First-principles data

Calculations on Ge7Si3 (R3m) (+0.8% biaxial strain in the (11-20) plane) with PBEsol (remark: without LO-TO splitting) yield a top optical phonon of 455 cm⁻¹. With PBEsol+D3(BJ), we obtain for Na6OSe2 (P-3m1) (with the lattice vectors of Na6OTe2) (remark: doubtful) a mean electronic relative permittivity of 4.865 and a long-wavelength refractive index (mean over directions) of 2.206. With optB86b-vdW, we obtain for CaMn2Bi2 (P2_1/m) (remark: not the ground state) a calculated band gap of 0.00 eV. Calculations on MnHgCl2 (C2/m) (biaxially strained by +0.8% in the (010) plane) with SOGGA11-X yield a calculated band gap of 3.51 eV. With r2SCAN, we obtain for Al3P2N (P-4m2) (remark: doubtful) a hole mass (harmonic mean over directions) of 0.560 m_e. With r2SCAN, we obtain for CaIrFeGe2 (F222) a lattice constant a of 5.730 Å, a lattice constant b of 5.732 Å, a lattice constant c of 10.71 Å, a density of 8.184 g/cm³, a mean distance to the nearest neighbour of 2.595 Å and a mean distance from Ca to its 16 nearest neighbours of 3.249 Å. With DD-PBE0+SOC, we obtain for In2Al2PAs3 (Pmm2) a calculated band gap of 1.39 eV. Calculations on NbTiN (P31m) (with the lattice vectors of NbVN) with vdW-DF-cx yield a density of states within about 0.2 eV of the Fermi level of 0.438 states/eV per atom. With r2SCAN, we obtain for HfRu2Cd (P4/mmm) an energy of formation of -0.21 eV per atom. With r2SCAN, we obtain for Pb2Hg4Se3S3 (P1) (biaxially strained by +1% in the (001) plane) a lattice constant a of 6.896 Å, a lattice constant b of 7.072 Å, a lattice constant c of 8.049 Å, a density of 7.202 g/cm³, a mean distance to the nearest neighbour of 2.612 Å and a shortest distance from S to its first shell of neighbours of 2.542 Å. Calculations on Ca3PbO5 (P-43m) with LDA yield a lowest optical phonon at the zone centre (negative if imaginary) of -50.60 cm⁻¹ and a birefringence (extraordinary less ordinary index) of 0.000. Calculations on Au2HPS4 (P1) (biaxially strained by +1% in the (001) plane) with r2SCAN yield a calculated band gap of 2.42 eV.